Calculated properties

According to RPBE//rev-vdW-DF2, splitting of chemisorbed HF into fluorine and hydrogen adatoms on Mo(110) pre-covered by fluorine at 10.7 atoms/nm² (in-plane cell area 1.12 nm²) (remark: the layer rearranges into a higher form than its reference, and a lower one may exist; the layer has a lower arrangement that the search missed) has a reverse activation barrier from the separately adsorbed products of 1.65 eV.
At the rev-vdW-DF2 level, the MoSi2(112) surface reaction NH2* → NH* + H* (tetragonal structure, Si-terminated slab, 16.9 at./nm² of preadsorbed Si) (in-plane cell area 1.24 nm²) (remark: this method missed its lab check on clean surfaces' barriers; the surface itself rearranges; the layer rearranges into a lower form than its reference; the layer has a lower arrangement that the search missed) shows a reverse activation barrier from the separately adsorbed products of 2.01 eV.
According to RPBE//rev-vdW-DF2, the bond-breaking step O3* → O2* + O* on chlorine-precovered rhodium (111), 6.0 Cl nm⁻² (in-plane cell area 1.01 nm²) (remark: the saddle has no imaginary mode on a rigid slab; the saddle is mainly another motion than the bond's breaking) has a reverse activation barrier from the separately adsorbed products of 2.11 eV and an energy of the transition state relative to the gas-phase reactant of -1.04 eV.
According to optB88-vdW//rev-vdW-DF2, the elementary step Si2H6_ad → 2 SiH3_ad on Ru(0001) with an O precoverage of 5.9 × 10¹⁴ atoms/cm² (in-plane cell area 1.02 nm²) (remark: the same calculation in rev-vdW-DF2 missed its lab check on clean surfaces' barriers) has a reverse activation barrier from the separately adsorbed products of 0.76 eV and an energy of the transition state relative to the gas-phase reactant of -2.94 eV.